Simulation summary

When Rh replacing Li in ferroelectric LiTaO₃ [R3c, #161] (optimal growth conditions for doping, Rh at 0 eV and Li at -3.09 eV on a chemical-potential scale where the pure elements are 0) is calculated with r2SCAN with HSE06 band edges (remark: an unsure finite-size correction; not checked against measurements), the formation energy in the +5 charge state with the Fermi level at the valence band maximum is -8.97 eV.